compound & symmetry & system & theory & remark & result \\
\hline
EuAg$_{2}$GeSi & I4mm & - & r²SCAN & - & average DOS within approximately ±0.2 eV of the Fermi level 0.985 states/eV per atom; spin polarization around the Fermi energy 72.56 %; maximum local spin moment 6.435 μ_B \\
chalcopyrite MgSiP2 & I-42d & -0.5% uniaxial strain along [100] & HSE06 & - & onset energy of strong light absorption (abs. coeff. 10/μm) 3.554 eV; reflectance (589 nm) 23.87 %; RI at 589 nm 2.911; optical constant k at λ = 589 nm 0.000; RI at 193 nm 2.325; optical constant k at λ = 193 nm 2.644 \\
NbNi & Pmma & +2.4% uniaxial strain parallel to [001] & r²SCAN & - & average volume per atom 14.2 A^3/atom \\
CsAgS3 & C2/c & +2% biaxial strain in the (001) plane, other dimensions held & PBEsol & - & CBM effective mass 0.47 mₑ \\
Mg$_{2}$PbF$_{6}$ & P$\bar{3}$1m & - & HSE06 & - & length of lattice vector a 5.281 angstrom; length of lattice vector c 5.255 angstrom; mass density 4.838 g/cm^3; avg. NN distance r$_{NN}$ 2.046 angstrom \\
Cu$_{5}$AuAg$_{2}$In$_{6}$Sn$_{2}$ & Fmm2 & biaxially strained by +1.2% in the (010) plane & PET-OMAD-S (machine-learned potential) & - & average volume per atom 18.8 A^3/atom \\
PdAu$_{5}$Cu$_{4}$ & Cmmm & - & vdW-DF3-opt2 & - & average volume per atom 14.8 A^3/atom \\
CrGa2 & P6/mmm & - & OFR2 & - & magnetic moment 1.02 μB per atom \\
IrCu$_{5}$ & R32 & biaxially strained by -2.25% in the (10$\bar{1}$0) plane & HSE12s & - & average DOS within approximately ±0.2 eV of the Fermi level 0.269 states/eV per atom; energy relative to the unstrained structure 8.395 meV per atom; average in-plane stress (σ$_{xx}$ + σ$_{yy}$)/2 (tensile > 0) -4.577 GPa \\
Mg2Pt9Ir & P4/mmm & - & r²SCAN & - & θ$_{D}$^el 302.1 K \\
Y$_{2}$STeH$_{2}$ & P$\bar{3}$m1 & in the La$_{2}$STeH$_{2}$ lattice & PBEsol & - & avg. NN distance r$_{NN}$ 2.607 angstrom; mean bond length between the Y site and its 3 nearest neighbours 2.368 angstrom \\
LiAgAl$_{2}$Sn$_{2}$Se$_{8}$ & Imm2 & +1.5% uniaxial strain parallel to [001] & HSE12s & - & onset energy of strong light absorption (abs. coeff. 10/μm) 2.813 eV; reflectance (589 nm) 24.15 %; RI at 589 nm 2.874; optical constant k at λ = 589 nm 0.386; RI at 193 nm 2.272; optical constant k at λ = 193 nm 2.390 \\
CoZn & Pmmn & in the PdZn lattice & r²SCAN & - & magnetic moment 0.80 μB per atom \\
Sr$_{2}$AuGa & Amm2 & - & PBEsol & - & bulk modulus 35 GPa \\
Sr$_{4}$Ag$_{3}$Ga & Pmm2 & - & r²SCAN & - & average DOS within approximately ±0.2 eV of the Fermi level 0.637 states/eV per atom; G$_{Hill}$ 13.19 GPa; Young's modulus (Voigt–Reuss–Hill average) 34.49 GPa; Poisson's ratio (Voigt–Reuss–Hill average) 0.308; polycrystalline P-wave velocity 3.111 km/s; aggregate shear-wave velocity V$_{S}$ 1.640 km/s \\
SnGe3 & P3m1 & - & LAK & doubtful: it includes the strain energy of another functional's geometry & enthalpy of formation 0.14 eV/atom \\